Calculated properties

Task: estimate the ωB97M-V/SMD//B3LYP-D4 result for the aqueous oxidation of the Si-H bond of Si(OSiH3)3-H (a cluster model of silicon's native oxide) by ClO⁻ (with 3 extra water molecules treated explicitly, 1 mol L⁻¹ etchant, oxidation via a multistep mechanism) (remark: this method missed its lab check).
Answer: ΔE_elec of the reactant complex vs. separated reactants -29.1 kJ mol⁻¹, electronic energy change from the separated reactants to the first transition state (forming the Si-O bond) -35.5 kJ mol⁻¹, E_elec rel. to isolated reactants (INT, adduct) -51.4 kJ mol⁻¹, electronic energy of the second transition state relative to the separated reactants (H-O forms, Si-H breaks and O-Cl breaks) -4.4 kJ/mol and electronic energy of the post-reaction complex with respect to the separated reactants -489.7 kJ mol⁻¹

Q: What does ωB97M-V/SMD//B3LYP-D4 give for the aqueous cleavage of the Hf-O bond of Hf(OH)3-OZr(OH)3 (a cluster model of doped or mixed HfO2) by F⁻ (3 added explicit waters, c(etchant) = 1 mol/L, via initial addition of the new group to the metal) (remark: this method missed its lab check; includes the metal's uptake of water; the metal may hold too few waters; forms with a further bridge, which can be much lower, were left out)?
A: The ΔE_elec of the reactant complex vs. separated reactants is -125.4 kJ mol⁻¹, the electronic energy change from the separated reactants to the first transition state (forming the Hf-F bond) is -105.8 kJ mol⁻¹, the electronic energy of the 1st intermediate (target bond intact, non-water ligand added to the metal) minus the sum of the electronic energies of the isolated reactants is -187.3 kJ mol⁻¹, the relative electronic energy of TS2 (2 H transfers, separated reactants as zero) is -129.1 kJ mol⁻¹, the electronic energy of IM2 (uncleaved, with a new non-water group attached to the metal) relative to the sum of the isolated reactant energies is -183.5 kJ mol⁻¹ and the electronic energy ΔE of the third TS (rupture of the Hf–O bond) measured from the isolated reactants is -127.8 kJ mol⁻¹.